Calculated properties

Cu<sub>4</sub>RbSe<sub>3</sub> (P4/mmm) by r2SCAN+rVV10, for the best-conducting or the mean polarisation => energy ħω_pl of the lowest plasma resonance (highest-conductivity or mean polarisation) 1.09 eV
TaZr<sub>3</sub>N<sub>2</sub> (R-3m) by r2SCAN, for the best-conducting or the mean polarisation (remark: above a zero of ε1 at 3.30 eV that is too damped to count) => energy ħω_pl of the lowest plasma resonance (highest-conductivity or mean polarisation) 16.22 eV
Hf<sub>3</sub>ScN<sub>4</sub> (Pm-3m) by r2SCAN, for the best-conducting or the mean polarisation => energy ħω_pl of the lowest plasma resonance (highest-conductivity or mean polarisation) 2.98 eV
Fe<sub>6</sub>TaHf<sub>5</sub> (Cmmm) by r2SCAN, for the best-conducting or the mean polarisation (remark: above a zero of ε1 at 0.87 eV that is too damped to count) => energy ħω_pl of the lowest plasma resonance (highest-conductivity or mean polarisation) 19.95 eV
Hf<sub>2</sub>YB<sub>6</sub> (P6/mmm) by r2SCAN, for the best-conducting or the mean polarisation (remark: above a zero of ε1 at 1.22 eV that is too damped to count) => energy ħω_pl of the lowest plasma resonance (highest-conductivity or mean polarisation) 20.56 eV
Nb<sub>4</sub>BaO<sub>6</sub> (P4/mmm) by r2SCAN, for the best-conducting or the mean polarisation (remark: above a zero of ε1 at 0.85 eV that is too damped to count) => energy ħω_pl of the lowest plasma resonance (highest-conductivity or mean polarisation) 13.38 eV
Ti2MoPd (P4/mmm) by r2SCAN, for the best-conducting or the mean polarisation (remark: above a zero of ε1 at 1.25 eV that is too damped to count) => energy ħω_pl of the lowest plasma resonance (highest-conductivity or mean polarisation) 11.16 eV
Ga<sub>10</sub>Hf<sub>11</sub> (I4/mmm) by r2SCAN, for the best-conducting or the mean polarisation (remark: above a zero of ε1 at 0.31 eV that is too damped to count) => energy ħω_pl of the lowest plasma resonance (highest-conductivity or mean polarisation) 17.12 eV
Sr2Zn2Al (Immm) by r2SCAN, for the best-conducting or the mean polarisation => energy ħω_pl of the lowest plasma resonance (highest-conductivity or mean polarisation) 10.40 eV
Heusler AlTaNi<sub>2</sub> by r2SCAN, for the best-conducting or the mean polarisation (remark: above a zero of ε1 at 1.51 eV that is too damped to count) => energy ħω_pl of the lowest plasma resonance (highest-conductivity or mean polarisation) 16.69 eV
Ta<sub>5</sub>TiC<sub>4</sub> (C2/m) by r2SCAN, for the best-conducting or the mean polarisation (remark: above a zero of ε1 at 1.12 eV that is too damped to count) => energy ħω_pl of the lowest plasma resonance (highest-conductivity or mean polarisation) 23.20 eV
TbScGe (I4/mmm) by r2SCAN, for the best-conducting or the mean polarisation (remark: above a zero of ε1 at 0.69 eV that is too damped to count) => energy ħω_pl of the lowest plasma resonance (highest-conductivity or mean polarisation) 14.70 eV
Co13Ga3 (Amm2) by r2SCAN, for the best-conducting or the mean polarisation => energy ħω_pl of the lowest plasma resonance (highest-conductivity or mean polarisation) 16.95 eV
Ruddlesden-Popper RuBa<sub>2</sub>O<sub>4</sub> by r2SCAN, for the best-conducting or the mean polarisation (remark: above a zero of ε1 at 0.26 eV that is too damped to count) => energy ħω_pl of the lowest plasma resonance (highest-conductivity or mean polarisation) 0.96 eV
PrCr2Si2C (P4/mmm) by r2SCAN, for the best-conducting or the mean polarisation (remark: above a zero of ε1 at 0.53 eV that is too damped to count) => energy ħω_pl of the lowest plasma resonance (highest-conductivity or mean polarisation) 16.96 eV
Sn<sub>4</sub>SbTe<sub>3</sub> (I4/mmm) by r2SCAN, for the best-conducting or the mean polarisation (remark: above a zero of ε1 at 0.86 eV that is too damped to count) => energy ħω_pl of the lowest plasma resonance (highest-conductivity or mean polarisation) 14.77 eV
Ti5Al2C3 (R-3m) by r2SCAN, for the best-conducting or the mean polarisation (remark: above a zero of ε1 at 1.30 eV that is too damped to count) => energy ħω_pl of the lowest plasma resonance (highest-conductivity or mean polarisation) 16.71 eV
Sn<sub>2</sub>CdAs<sub>2</sub> (R-3m) by r2SCAN+rVV10, for the best-conducting or the mean polarisation (remark: above a zero of ε1 at 1.34 eV that is too damped to count) => energy ħω_pl of the lowest plasma resonance (highest-conductivity or mean polarisation) 14.39 eV
Rb2Au3 (Immm) by r2SCAN, for the best-conducting or the mean polarisation (remark: above a zero of ε1 at 1.13 eV that is too damped to count) => energy ħω_pl of the lowest plasma resonance (highest-conductivity or mean polarisation) 6.65 eV
Zn<sub>5</sub>MnZr<sub>6</sub> (P4/mmm), wavelength: 555, thickness: 200 by r2SCAN, for the best-conducting or the mean polarisation (remark: above a zero of ε1 at 0.48 eV that is too damped to count) => energy ħω_pl of the lowest plasma resonance (highest-conductivity or mean polarisation) 15.22 eV
Ta<sub>6</sub>O (C2/m) by r2SCAN, for the best-conducting or the mean polarisation (remark: above a zero of ε1 at 1.21 eV that is too damped to count) => energy ħω_pl of the lowest plasma resonance (highest-conductivity or mean polarisation) 21.55 eV
Pt2InSb (P-6m2) by r2SCAN+rVV10, for the best-conducting or the mean polarisation (remark: above a zero of ε1 at 5.25 eV that is too damped to count) => energy ħω_pl of the lowest plasma resonance (highest-conductivity or mean polarisation) 14.71 eV
Zr<sub>2</sub>Y<sub>3</sub>N<sub>4</sub> (P-3m1) by r2SCAN, for the best-conducting or the mean polarisation (remark: above a zero of ε1 at 0.36 eV that is too damped to count) => energy ħω_pl of the lowest plasma resonance (highest-conductivity or mean polarisation) 2.75 eV
Cu<sub>8</sub>Li (P-1) by r2SCAN, for the best-conducting or the mean polarisation => energy ħω_pl of the lowest plasma resonance (highest-conductivity or mean polarisation) 10.47 eV
Mo<sub>5</sub>V<sub>6</sub>Ti (Cmmm) by r2SCAN+rVV10, for the best-conducting or the mean polarisation (remark: above a zero of ε1 at 2.80 eV that is too damped to count) => energy ħω_pl of the lowest plasma resonance (highest-conductivity or mean polarisation) 11.12 eV
CuRhZr (Cmcm), wavelength: 633, thickness: 10 by PBEsol, for the best-conducting or the mean polarisation (remark: above a zero of ε1 at 1.28 eV that is too damped to count) => energy ħω_pl of the lowest plasma resonance (highest-conductivity or mean polarisation) 14.14 eV
Au<sub>3</sub>Sr<sub>2</sub>As (Fmmm), wavelength: 1550, thickness: 10 by PBEsol, for the best-conducting or the mean polarisation (remark: above a zero of ε1 at 0.73 eV that is too damped to count) => energy ħω_pl of the lowest plasma resonance (highest-conductivity or mean polarisation) 11.67 eV
Hf<sub>2</sub>CSe (P6<sub>3</sub>/mmc), wavelength: 633, thickness: 10 by r2SCAN+rVV10, for the best-conducting or the mean polarisation (remark: above a zero of ε1 at 0.80 eV that is too damped to count) => energy ħω_pl of the lowest plasma resonance (highest-conductivity or mean polarisation) 21.36 eV
Bi<sub>2</sub>SnSr<sub>2</sub> (P4/mbm) by r2SCAN+rVV10, for the best-conducting or the mean polarisation (remark: above a zero of ε1 at 0.83 eV that is too damped to count) => energy ħω_pl of the lowest plasma resonance (highest-conductivity or mean polarisation) 11.07 eV
Ga<sub>2</sub>Rh<sub>2</sub>Ba (I4/mmm) by r2SCAN, for the best-conducting or the mean polarisation (remark: above a zero of ε1 at 0.40 eV that is too damped to count) => energy ħω_pl of the lowest plasma resonance (highest-conductivity or mean polarisation) 11.76 eV
Mn<sub>3</sub>Hf (P3m1) by r2SCAN, for the best-conducting or the mean polarisation (remark: above a zero of ε1 at 1.52 eV that is too damped to count) => energy ħω_pl of the lowest plasma resonance (highest-conductivity or mean polarisation) 16.26 eV
CdRh<sub>2</sub>Th<sub>2</sub> (P4/mbm) by r2SCAN, for the best-conducting or the mean polarisation (remark: above a zero of ε1 at 0.81 eV that is too damped to count) => energy ħω_pl of the lowest plasma resonance (highest-conductivity or mean polarisation) 13.15 eV